Formula, Space group, System, Method, Remark, "Vertical luminescence energy for conduction-band electron capture, initial defect charge +1 [eV]", Vertical photoionisation energy for hole release from charge state +1 [eV]
zinc-blende GaAs, F-43m, "S on As's site next to a vacancy of As, net spin 1 μB at charge +1 and 0 μB at charge 0", HISS, one charge is never the lowest (negative U); such values missed their lab check, 0.68, 1.04